CsCoO2 (I-42d) by r2SCAN meta-GGA -> max. AM spin splitting 0.11 eV, mean altermagnetic band splitting 0.012 eV, energy gain of the most stable altermagnetic configuration over the lowest non-altermagnetic one 31.6 meV per magnetic atom
cobaltic fluoride (C2/c) by r2SCAN+U -> max. AM spin splitting 0.26 eV, mean altermagnetic band splitting 0.056 eV, energy gain of the most stable altermagnetic configuration over the lowest non-altermagnetic one 29.4 meV per magnetic atom
manganese germanium nitride (I-42d) by r2SCAN meta-GGA -> max. AM spin splitting 0.14 eV, energy gain of the most stable altermagnetic configuration over the lowest non-altermagnetic one 55.1 meV per magnetic atom
MnFeO3 (C2) by r2SCAN+U -> max. AM spin splitting 0.19 eV, mean altermagnetic band splitting 0.051 eV, energy gain of the most stable altermagnetic configuration over the lowest non-altermagnetic one 37.8 meV per magnetic atom
NiFeVO5 (C2/c) by r2SCAN+U -> max. AM spin splitting 0.35 eV, mean altermagnetic band splitting 0.076 eV, energy gain of the most stable altermagnetic configuration over the lowest non-altermagnetic one 23.7 meV per magnetic atom
Fe2SiSe4 (I-42m) by r2SCAN meta-GGA -> max. AM spin splitting 0.47 eV, mean altermagnetic band splitting 0.185 eV, energy gain of the most stable altermagnetic configuration over the lowest non-altermagnetic one 3.0 meV per magnetic atom
CrVO(PO4) (C2/c) by r2SCAN+U -> max. AM spin splitting 0.29 eV, mean altermagnetic band splitting 0.059 eV, energy gain of the most stable altermagnetic configuration over the lowest non-altermagnetic one 5.6 meV per magnetic atom
rutile manganous fluoride by r2SCAN+rVV10 -> max. AM spin splitting 0.20 eV, mean altermagnetic band splitting 0.049 eV, energy gain of the most stable altermagnetic configuration over the lowest non-altermagnetic one 7.7 meV per magnetic atom
ReI2Cl2 (Fdd2) by r2SCAN+rVV10 -> max. AM spin splitting 0.24 eV, mean altermagnetic band splitting 0.044 eV, energy gain of the most stable altermagnetic configuration over the lowest non-altermagnetic one 1.9 meV per magnetic atom
Ba3ZnMn2O6 (C2) by r2SCAN meta-GGA -> max. AM spin splitting 0.14 eV, mean altermagnetic band splitting 0.051 eV, energy gain of the most stable altermagnetic configuration over the lowest non-altermagnetic one 5.6 meV per magnetic atom
nickel(II) tellurite (Pnma) by r2SCAN+U -> max. AM spin splitting 0.12 eV, mean altermagnetic band splitting 0.029 eV, energy gain of the most stable altermagnetic configuration over the lowest non-altermagnetic one 3.0 meV per magnetic atom
FeI2 (Pnnm) by r2SCAN meta-GGA -> max. AM spin splitting 0.47 eV, mean altermagnetic band splitting 0.058 eV, energy gain of the most stable altermagnetic configuration over the lowest non-altermagnetic one 22.1 meV per magnetic atom